Relaxed structures from a DFT study of the Al vacancy at the Al core of the 30° Shockley partial in AlAs (F-43m)

They can include metastable forms and reference structures, such as a clean host or a free molecule. Learned potentials proposed many of the starting structures, and made any amorphous part.

The defect in the dipole's cell (Al287As288, charge +1), relaxed in r2SCAN:
575
Lattice="21.4726 -19.6914 0.9582 20.3661 19.6914 -0.876 0 0 16.0645" pbc="T T T"
As 12.509 9.417 -0.361
Al 28.771 10.227 -0.311
Al 14.838 10.254 -0.268
As 14.851 12.731 -0.282
As 17.218 6.145 -0.189
Al 19.543 6.955 -0.151
Al 26.494 6.961 -0.196
As 19.511 9.413 -0.188
As 26.462 9.412 -0.224
Al 21.833 10.225 -0.179
As 21.83 12.684 -0.167
Al 17.189 13.533 -0.197
Al 24.147 13.497 -0.19
Al 17.292 3.689 -0.109
Al 24.249 3.677 -0.055
As 24.186 6.134 -0.139
As 17.237 16.001 -0.15
As 24.166 15.956 -0.129
Al 19.579 16.816 -0.101
As 21.945 2.856 -0.043
As 13 -0.461 0.132
As 19.778 -0.413 0.086
Al 15.247 0.417 0.058
Al 22.09 0.402 0.094
As 17.596 -3.686 0.21
As 24.576 -3.706 0.244
Al 19.909 -2.869 0.191
As 26.644 -0.445 0.163
Al 28.904 0.385 0.169
Al 13.019 -2.924 0.279
Al 26.896 -2.89 0.296
As 29.332 -6.969 0.417
Al 10.745 -6.31 0.453
Al 31.661 -6.129 0.518
As 10.78 -3.898 0.461
As 31.691 -3.653 0.469
As 8.403 -7.021 0.585
Al 6.102 -2.908 0.693
Al 34.037 -2.847 0.698
Al 31.939 0.568 0.718
As 6.144 -0.434 0.832
As 34.185 -0.378 0.856
Al 3.903 0.44 0.924
As 41.175 -0.407 0.981
Al 38.848 0.426 0.977
As 4.234 2.882 1.18
Al 6.595 3.68 1.26
Al 34.506 3.726 1.336
As 6.65 6.141 1.371
As 32.213 2.896 1.524
As 34.563 6.176 1.451
Al 8.996 6.925 1.563
Al 11.343 10.247 1.631
As 9.596 -0.617 1.749
As 11.444 2.817 1.67
As 13.707 6.139 1.724
Al 29.956 6.992 1.672
As 29.941 9.439 1.684
Al 13.768 3.679 1.801
As 27.657 6.154 1.811
Al 16.036 6.964 1.799
As 16.013 9.43 1.754
As 22.992 9.405 1.83
Al 18.343 10.24 1.81
Al 25.307 10.219 1.794
As 18.35 12.704 1.814
As 25.297 12.674 1.805
Al 20.678 13.516 1.842
As 18.466 2.863 1.926
Al 27.702 3.7 1.868
As 20.71 6.134 1.87
Al 23.027 6.948 1.867
As 20.723 15.978 1.9
Al 23.047 16.805 1.898
As 25.412 2.858 1.967
Al 20.783 3.677 1.954
As 18.73 -16.816 2.127
Al 21.056 -15.989 2.115
As 16.321 -0.414 2.123
As 23.249 -0.427 2.132
Al 11.788 0.401 2.058
Al 18.628 0.41 2.095
As 21.131 -13.529 2.216
Al 23.458 -12.712 2.239
As 21.081 -3.695 2.209
Al 16.444 -2.871 2.221
Al 23.397 -2.883 2.234
As 30.215 -0.398 2.188
Al 25.541 0.407 2.158
Al 16.51 -12.7 2.259
As 23.485 -10.251 2.281
As 16.521 -10.244 2.307
Al 18.837 -9.425 2.271
Al 25.813 -9.439 2.337
As 18.819 -6.967 2.268
As 25.809 -6.977 2.322
Al 14.182 -6.167 2.342
Al 21.136 -6.152 2.263
As 14.144 -3.707 2.307
As 28.105 -3.699 2.335
Al 11.893 -9.455 2.447
Al 28.137 -6.162 2.403
Al 9.564 -3.02 2.386
Al 30.427 -2.846 2.392
As 30.49 -10.288 2.486
As 11.881 -7.007 2.485
As 32.832 -6.966 2.549
Al 7.243 -6.217 2.606
Al 35.166 -6.148 2.687
As 7.254 -3.764 2.653
As 35.208 -3.672 2.726
Al 7.494 0.411 2.72
Al 37.559 -2.87 2.827
As 2.802 -0.42 2.926
Al 0.501 0.422 2.947
Al 35.381 0.485 2.936
As 37.675 -0.4 2.979
As 7.818 2.82 3.255
As 35.626 2.907 3.342
Al 33.434 6.974 3.493
Al 10.188 3.586 3.61
Al 31.11 3.7 3.599
As 10.179 6.07 3.601
As 31.13 6.15 3.644
Al 12.509 6.934 3.711
As 12.509 9.411 3.661
Al 28.787 10.225 3.708
As 14.856 12.711 3.749
As 17.211 6.139 3.825
Al 26.505 6.956 3.826
As 19.509 9.415 3.823
As 26.473 9.412 3.795
Al 14.84 10.239 3.753
Al 21.832 10.23 3.835
As 21.837 12.693 3.843
Al 17.191 13.52 3.823
Al 24.157 13.51 3.823
As 14.95 2.857 3.852
As 28.846 2.877 3.901
Al 17.281 3.679 3.911
As 24.196 6.135 3.881
Al 19.538 6.954 3.865
As 17.241 15.986 3.875
As 24.208 15.976 3.88
Al 19.577 16.808 3.918
As 21.961 2.857 3.979
Al 24.267 3.679 3.971
As 22.205 -16.813 4.116
Al 17.587 -15.979 4.148
Al 24.541 -15.987 4.147
As 19.812 -0.418 4.108
Al 15.096 0.409 4.097
Al 22.112 0.404 4.13
Al 29.032 0.447 4.15
As 24.617 -13.528 4.249
Al 19.975 -12.702 4.23
As 17.612 -3.697 4.226
Al 19.92 -2.875 4.211
As 12.755 -0.43 4.194
As 26.754 -0.431 4.174
As 17.655 -13.521 4.255
Al 26.953 -12.718 4.327
As 19.995 -10.242 4.277
Al 15.37 -9.437 4.33
Al 22.318 -9.427 4.285
As 15.353 -6.982 4.333
As 22.306 -6.967 4.279
Al 17.661 -6.155 4.279
Al 24.631 -6.159 4.317
As 24.584 -3.698 4.261
Al 12.961 -2.886 4.3
Al 26.91 -2.889 4.315
As 13.065 -10.274 4.417
As 26.987 -10.253 4.357
As 29.332 -6.967 4.434
Al 29.323 -9.444 4.471
Al 10.69 -6.155 4.478
Al 31.66 -6.117 4.527
As 10.647 -3.663 4.491
As 31.673 -3.624 4.455
As 8.398 -7.01 4.603
Al 6.168 -2.904 4.701
Al 34.041 -2.888 4.749
As 6.418 -0.436 4.794
Al 4.073 0.411 4.9
As 34.308 -0.418 4.984
As 41.167 -0.416 5.009
Al 38.87 0.43 5.021
As 4.258 2.867 5.181
Al 6.609 3.671 5.257
Al 34.582 3.768 5.419
As 6.658 6.135 5.375
As 34.586 6.206 5.496
Al 32.27 0.633 5.627
Al 9 6.927 5.573
Al 11.34 10.257 5.646
As 11.399 2.787 5.711
As 32.264 3.014 5.67
As 13.694 6.12 5.746
Al 29.986 6.937 5.695
As 29.955 9.396 5.691
Al 13.743 3.653 5.827
As 27.673 6.14 5.832
Al 16.028 6.949 5.816
As 16.012 9.413 5.773
As 22.988 9.405 5.843
Al 18.342 10.23 5.825
Al 25.303 10.214 5.807
As 18.355 12.693 5.829
As 25.289 12.669 5.822
As 18.472 2.864 5.939
Al 27.727 3.691 5.929
As 20.71 6.136 5.883
Al 23.027 6.948 5.882
Al 20.681 13.512 5.855
As 20.733 15.975 5.909
Al 23.055 16.809 5.9
As 25.438 2.85 5.992
Al 20.789 3.679 5.969
As 18.723 -16.808 6.143
Al 21.051 -15.982 6.13
As 16.34 -0.42 6.08
Al 18.64 0.411 6.087
As 21.129 -13.523 6.231
As 21.091 -3.687 6.232
Al 16.445 -2.877 6.222
As 23.302 -0.419 6.156
As 30.211 -0.412 6.236
Al 25.616 0.4 6.184
Al 16.532 -12.684 6.288
Al 23.454 -12.702 6.255
As 16.529 -10.231 6.333
As 23.486 -10.241 6.296
Al 18.845 -9.417 6.293
As 18.824 -6.96 6.291
As 25.815 -6.968 6.339
Al 14.186 -6.176 6.341
Al 21.142 -6.146 6.284
As 14.145 -3.718 6.284
Al 23.41 -2.877 6.256
Al 11.662 0.387 6.274
Al 11.897 -9.472 6.43
Al 25.815 -9.432 6.355
As 11.884 -7.023 6.429
Al 28.144 -6.156 6.422
As 28.119 -3.688 6.356
Al 30.456 -2.879 6.435
As 30.492 -10.286 6.501
As 32.827 -6.952 6.566
Al 7.234 -6.225 6.629
Al 9.535 -3.015 6.62
Al 35.171 -6.162 6.716
As 7.229 -3.777 6.703
As 35.218 -3.691 6.766
Al 37.572 -2.882 6.855
As 2.85 -0.414 6.874
Al 0.551 0.426 6.922
Al 7.362 0.435 6.938
As 37.745 -0.416 7.032
Al 35.473 0.477 7.073
As 9.538 -0.608 7.243
As 7.778 2.855 7.289
As 35.664 2.91 7.41
Al 33.441 7.003 7.542
Al 10.164 3.604 7.639
As 10.17 6.083 7.619
As 31.146 6.156 7.708
Al 12.504 6.94 7.727
As 12.506 9.418 7.676
Al 28.779 10.209 7.706
Al 31.163 3.702 7.807
As 17.216 6.146 7.841
Al 26.504 6.948 7.843
As 19.508 9.415 7.841
As 26.467 9.401 7.805
Al 14.843 10.231 7.771
As 14.865 12.698 7.77
Al 17.201 13.509 7.84
Al 24.143 13.5 7.838
As 14.971 2.858 7.863
Al 17.29 3.69 7.921
As 24.195 6.128 7.893
Al 19.54 6.957 7.879
Al 21.829 10.227 7.851
As 21.827 12.687 7.861
As 17.264 15.971 7.892
As 24.162 15.959 7.899
Al 19.6 16.807 7.934
As 21.964 2.856 7.993
As 28.887 2.877 7.956
Al 24.274 3.672 7.99
As 22.218 -16.808 8.12
Al 24.553 -15.985 8.149
As 19.804 -0.408 8.126
Al 15.242 0.416 8.091
Al 22.126 0.402 8.147
Al 17.615 -15.972 8.185
As 17.603 -3.684 8.244
Al 19.917 -2.865 8.227
As 12.996 -0.463 8.163
As 26.831 -0.415 8.222
As 17.671 -13.515 8.281
As 24.624 -13.525 8.256
Al 19.988 -12.696 8.253
Al 26.961 -12.723 8.337
As 20.006 -10.236 8.295
Al 22.326 -9.42 8.304
As 22.317 -6.96 8.296
Al 17.657 -6.143 8.297
Al 24.641 -6.147 8.335
As 24.602 -3.686 8.279
Al 13.016 -2.927 8.309
Al 26.93 -2.875 8.346
Al 29.13 0.459 8.295
As 26.992 -10.254 8.371
As 13.053 -10.235 8.442
Al 15.368 -9.421 8.353
As 15.343 -6.964 8.353
Al 29.325 -9.439 8.488
As 29.338 -6.959 8.453
Al 10.743 -6.314 8.481
As 10.778 -3.901 8.489
As 31.689 -3.603 8.504
As 8.405 -7.035 8.607
Al 31.664 -6.098 8.553
Al 6.097 -2.904 8.72
Al 34.07 -2.848 8.781
As 6.14 -0.431 8.858
Al 3.899 0.443 8.949
As 34.287 -0.392 9.025
As 41.269 -0.419 9.016
Al 38.977 0.427 9.035
As 4.23 2.885 9.206
Al 6.593 3.682 9.29
As 6.649 6.143 9.403
Al 34.588 3.758 9.499
As 34.6 6.204 9.524
Al 8.996 6.928 9.596
As 11.441 2.816 9.701
Al 29.967 6.995 9.714
As 29.945 9.441 9.703
Al 11.338 10.263 9.664
As 9.59 -0.617 9.775
As 32.32 2.933 9.83
Al 13.765 3.678 9.832
As 13.705 6.137 9.756
As 27.671 6.148 9.848
Al 16.036 6.958 9.834
As 16.016 9.419 9.794
Al 18.345 10.232 9.846
Al 25.305 10.219 9.818
As 25.295 12.675 9.831
As 20.708 6.137 9.897
Al 23.025 6.951 9.893
As 22.99 9.408 9.857
As 18.356 12.694 9.855
Al 20.681 13.511 9.878
As 20.731 15.973 9.941
Al 23.053 16.804 9.934
As 18.465 2.865 9.953
As 25.446 2.856 10.01
Al 20.783 3.681 9.98
Al 27.738 3.694 9.974
Al 21.076 -15.981 10.148
Al 11.783 0.4 10.088
Al 18.627 0.413 10.121
As 18.759 -16.809 10.169
As 21.144 -13.521 10.249
As 21.102 -3.679 10.242
As 16.32 -0.412 10.151
As 23.339 -0.409 10.17
Al 25.666 0.409 10.224
Al 16.539 -12.679 10.311
Al 23.467 -12.703 10.271
As 16.537 -10.225 10.346
As 23.494 -10.24 10.313
Al 18.851 -9.411 10.307
As 18.832 -6.954 10.301
Al 21.15 -6.138 10.297
As 14.144 -3.704 10.337
Al 16.445 -2.869 10.252
Al 23.423 -2.866 10.273
Al 25.821 -9.426 10.37
As 25.821 -6.961 10.357
Al 14.183 -6.163 10.373
Al 28.149 -6.14 10.44
As 28.128 -3.672 10.382
Al 9.561 -3.019 10.414
As 30.331 -0.369 10.381
As 30.49 -10.283 10.521
Al 11.895 -9.447 10.48
As 11.881 -7 10.513
Al 30.458 -2.836 10.491
Al 32.586 0.573 10.534
As 32.825 -6.945 10.588
Al 7.24 -6.215 10.625
Al 35.172 -6.165 10.728
As 7.25 -3.762 10.678
As 35.231 -3.706 10.775
Al 7.489 0.411 10.751
Al 37.589 -2.901 10.867
As 37.881 -0.452 11.027
As 2.831 -0.423 10.966
Al 0.54 0.423 11
Al 35.625 0.389 11.038
As 7.815 2.82 11.286
As 35.713 2.863 11.444
Al 10.186 3.586 11.641
As 10.179 6.07 11.633
Al 33.437 7.018 11.551
As 31.122 6.249 11.708
Al 12.508 6.935 11.741
As 12.508 9.412 11.689
Al 28.778 10.247 11.722
As 26.47 9.419 11.819
Al 14.841 10.234 11.791
As 14.861 12.702 11.788
As 14.948 2.858 11.881
Al 17.28 3.679 11.94
Al 31.198 3.818 11.865
As 17.211 6.138 11.86
As 24.192 6.14 11.904
Al 19.538 6.954 11.896
Al 26.5 6.964 11.854
As 19.511 9.414 11.86
Al 21.834 10.229 11.867
As 21.84 12.692 11.879
Al 17.196 13.51 11.863
Al 24.16 13.51 11.855
As 17.251 15.97 11.925
As 24.21 15.975 11.916
As 21.956 2.861 12
As 28.917 2.917 11.983
Al 24.261 3.684 11.993
Al 19.583 16.801 11.959
As 19.816 -0.413 12.125
Al 15.093 0.41 12.124
Al 22.117 0.407 12.135
As 22.22 -16.809 12.152
Al 17.625 -15.97 12.205
Al 24.551 -15.984 12.181
Al 19.925 -2.869 12.238
As 12.752 -0.428 12.224
As 17.683 -13.511 12.298
As 24.624 -13.524 12.283
Al 19.995 -12.691 12.268
As 20.01 -10.23 12.311
Al 22.33 -9.413 12.319
As 22.322 -6.951 12.312
Al 17.668 -6.145 12.31
As 17.617 -3.689 12.256
As 24.615 -3.671 12.298
Al 12.959 -2.882 12.33
As 26.897 -0.378 12.274
Al 26.957 -12.712 12.36
As 26.991 -10.246 12.389
Al 15.38 -9.417 12.366
As 15.359 -6.966 12.365
Al 24.648 -6.136 12.353
Al 26.945 -2.843 12.372
Al 29.241 0.509 12.423
As 13.073 -10.237 12.453
Al 29.324 -9.433 12.506
As 29.336 -6.956 12.469
Al 10.689 -6.146 12.506
As 10.645 -3.655 12.52
As 31.665 -3.595 12.543
As 8.394 -6.993 12.624
Al 31.654 -6.083 12.573
Al 6.171 -2.906 12.734
Al 34.017 -2.75 12.697
As 34.012 -0.265 12.733
As 6.424 -0.438 12.832
Al 4.08 0.41 12.946
As 41.214 -0.427 13.064
Al 38.931 0.425 13.091
As 4.261 2.867 13.218
Al 6.611 3.671 13.291
Al 34.45 3.762 13.446
As 6.659 6.136 13.408
As 34.592 6.21 13.522
Al 9.001 6.928 13.605
As 11.4 2.787 13.743
As 32.274 2.772 13.715
Al 29.946 7.032 13.717
As 29.934 9.471 13.72
Al 11.343 10.258 13.674
As 13.695 6.119 13.776
As 16.013 9.415 13.81
Al 25.304 10.218 13.837
Al 13.744 3.654 13.859
As 20.709 6.136 13.914
As 27.656 6.161 13.86
Al 16.029 6.949 13.852
Al 23.026 6.949 13.91
As 22.99 9.406 13.875
Al 18.344 10.229 13.863
As 18.357 12.692 13.872
As 25.291 12.671 13.854
Al 20.683 13.51 13.893
Al 23.057 16.806 13.939
As 18.468 2.865 13.967
As 25.41 2.863 14.013
Al 20.783 3.68 13.993
Al 27.704 3.703 13.96
As 20.734 15.971 13.953
As 16.337 -0.417 14.105
Al 18.637 0.412 14.106
As 18.766 -16.811 14.189
Al 21.077 -15.977 14.173
As 23.263 -0.42 14.165
Al 25.563 0.41 14.173
As 21.143 -13.518 14.268
Al 16.528 -12.679 14.317
Al 23.464 -12.695 14.29
As 23.494 -10.234 14.33
Al 18.847 -9.413 14.324
As 18.826 -6.957 14.322
Al 21.143 -6.145 14.314
As 14.145 -3.709 14.315
As 21.087 -3.688 14.261
Al 16.445 -2.873 14.251
Al 23.404 -2.875 14.28
Al 11.663 0.388 14.308
As 16.534 -10.225 14.365
Al 25.823 -9.42 14.387
As 25.827 -6.954 14.374
Al 14.187 -6.166 14.373
As 28.155 -3.65 14.398
As 30.493 -10.285 14.532
Al 11.893 -9.446 14.461
As 11.883 -7.001 14.461
Al 28.157 -6.124 14.454
Al 30.478 -2.742 14.54
As 32.829 -6.954 14.591
As 30.524 -0.264 14.551
Al 7.236 -6.224 14.662
Al 35.155 -6.115 14.719
As 7.231 -3.776 14.737
As 35.186 -3.631 14.732
Al 9.537 -3.014 14.655
Al 37.542 -2.852 14.866
As 2.85 -0.417 14.922
Al 35.28 0.5 14.877
As 37.616 -0.382 14.996
Al 0.549 0.42 14.984
Al 7.366 0.434 14.976
As 9.542 -0.608 15.281
As 7.779 2.854 15.324
As 35.654 2.897 15.38
Al 33.414 7.018 15.538
Al 31.133 3.805 15.594
Al 10.166 3.605 15.672
As 10.172 6.084 15.651
As 31.097 6.242 15.701
Al 12.507 6.94 15.757
As 14.973 2.859 15.896
As 28.861 2.868 15.954
As 22.226 -16.813 16.167
Al 17.597 -15.981 16.197
Al 24.558 -15.988 16.19
As 17.665 -13.523 16.306
As 24.625 -13.528 16.291
Al 19.98 -12.702 16.283
As 20 -10.243 16.326
Al 22.32 -9.429 16.335
As 22.306 -6.971 16.328
Al 17.654 -6.145 16.327
Al 26.96 -12.725 16.37
As 26.99 -10.258 16.403
Al 15.363 -9.418 16.379
As 15.34 -6.962 16.384
Al 24.629 -6.161 16.365
As 13.048 -10.221 16.468
Al 29.323 -9.445 16.518
